[r2SCAN] (11-20) Al2In surface (P-3m1), film thickness 7.5 Å: work function = 3.97 eV
[HSE06] (10-10) FePt2 surface (P-62m), film thickness 12.7 Å (remark: doubtful: it includes the strain energy of another functional's geometry): surface energy = 1.76 J/m2
[r2SCAN+rVV10] CsScMnBr6 (P312), (11-20) surface, 6.8 Å film (remark: doubtful: it includes the strain energy of another functional's geometry): surface energy = 0.19 J/m2
[PBEsol] BaNb6O9Zn (Cm), small pair separation (remark: doubtful: the reference from which the result counts may be unsound): interaction energy of the pair (negative for attraction) = -0.337 eV
[PBEsol] Ba2GaSr (P4/mmm): elastic Debye temperature = 153.8 K
[HSE06] (110) RuTaTiW surface (P4mm), film thickness 4.4 Å: work function = 4.57 eV
[LDA] CuPt7 (Fm-3m): density of states within about 0.4 eV of the Fermi level = 1.165 states/eV per atom
[r2SCAN] (110) AlMnV4 surface (P4/mmm), film thickness 8.4 Å: work function = 4.75 eV